crystal; space group; system; method; result; measured
Ba(OH)₂·H₂O; Pmc2₁; -; r2SCAN+rVV10; "density ρ 3.79 g/cm³; E_hull (compound itself excluded from the hull) -3 meV atom⁻¹; E_coh per atom 4.17 eV atom⁻¹"; Ba(OH)2(H2O) (phase not stated): density = 3.743 g/cm³ (298 K)
BaAgBS₃; P-6; -; r2SCAN; "density ρ 3.60 g/cm³; E_hull (compound itself excluded from the hull) 48 meV atom⁻¹; E_coh per atom 4.40 eV atom⁻¹"; -
terbium tetraboride; P4/mbm; NM calculation; PBE; "density ρ 6.57 g/cm³; electronic density of states at the Fermi level N(EF) 0.10 per eV per atom"; TbB4 (P4/mbm): density = 6.576 g/cm³ (X-ray density)
GdAgSi; P-6m2; -; r2SCAN; "density ρ 7.77 g/cm³; E_hull (compound itself excluded from the hull) 75 meV atom⁻¹; E_coh per atom 4.36 eV atom⁻¹; electronic density of states at the Fermi level N(EF) 0.42 per eV per atom"; -
BaBeSi₂Te₆; P1; -; r2SCAN; "density ρ 4.95 g/cm³; E_hull (compound itself excluded from the hull) 21 meV atom⁻¹; E_coh per atom 3.44 eV atom⁻¹"; -
Cs₄Au₃F; I-4m2; -; r2SCAN+rVV10; "density ρ 6.56 g/cm³; E_hull (compound itself excluded from the hull) 42 meV atom⁻¹; E_coh per atom 2.85 eV atom⁻¹"; -
Cs₃SnTe; P6₃/mmc; -; PBE; "density ρ 2.94 g/cm³; E_hull (compound itself excluded from the hull) 453 meV atom⁻¹; E_coh per atom 1.85 eV atom⁻¹"; -
Sr2CuO2Br2; I4/mmm; -; r2SCAN+rVV10; "density ρ 5.26 g/cm³; E_hull (compound itself excluded from the hull) -39 meV atom⁻¹; E_coh per atom 4.62 eV atom⁻¹"; -
gamma-Li₂CuZrO₄; -; -; r2SCAN; "density ρ 4.83 g/cm³; E_hull (compound itself excluded from the hull) 34 meV atom⁻¹; E_coh per atom 5.39 eV atom⁻¹"; -
Li4MnO2F3; C2/m; -; r2SCAN; "density ρ 3.36 g/cm³; E_hull (compound itself excluded from the hull) 15 meV atom⁻¹; E_coh per atom 4.55 eV atom⁻¹"; -
Li2SiS3; Cmc21; -; r2SCAN+rVV10; "density ρ 1.98 g/cm³; E_hull (compound itself excluded from the hull) -14 meV atom⁻¹; E_coh per atom 4.09 eV atom⁻¹"; density = 1.97 g/cm³ (equilibrium orthorhombic, calculated from lattice parameters)
sulphotsumoite (Bi₃Te₂S); -; -; r2SCAN+rVV10; "density ρ 7.83 g/cm³; E_hull (compound itself excluded from the hull) 53 meV atom⁻¹; E_coh per atom 2.85 eV atom⁻¹; electronic density of states at the Fermi level N(EF) 0.03 per eV per atom"; density = 8.03 g/cm³ (sulphotsumoite, from X-ray cell)
Li₆MgSn₂; P-3m1; -; r2SCAN; "density ρ 3.13 g/cm³; E_coh per atom 2.35 eV atom⁻¹; electronic density of states at the Fermi level N(EF) 0.13 per eV per atom"; -
211 MAX phase Zr₂AlC; -; -; r2SCAN; "density ρ 5.29 g/cm³; E_hull (compound itself excluded from the hull) 39 meV atom⁻¹; E_coh per atom 6.39 eV atom⁻¹; electronic density of states at the Fermi level N(EF) 0.29 per eV per atom"; density = 5.3 g/cm³ (theoretical density from lattice parameters)
Zr2In3; P4/m; -; r2SCAN; "density ρ 7.90 g/cm³; E_coh per atom 4.14 eV atom⁻¹; electronic density of states at the Fermi level N(EF) 0.505 per eV per atom"; -
TlI₂; P-3m1; -; r2SCAN+rVV10; "density ρ 6.56 g/cm³; E_coh per atom 2.13 eV atom⁻¹; electronic density of states at the Fermi level N(EF) 0.832 per eV per atom"; -